Calculated properties

[PET-MAD-S 1.6 (machine-learned potential)] Ru (ruthenium): bulk elastic modulus = 263 GPa; vs observed: bulk modulus 320.8 GPa (300 K)
[GFN1-xTB (tight binding)] CuPt-ordered AsIn2P: bulk elastic modulus = 60 GPa
[PBE+D3(BJ)] MoS4Ti [P-6m2, no. 187]: bulk elastic modulus = 56 GPa
[DFT (LDA)] Al2Co [P-3m1, no. 164], FM: bulk elastic modulus = 128 GPa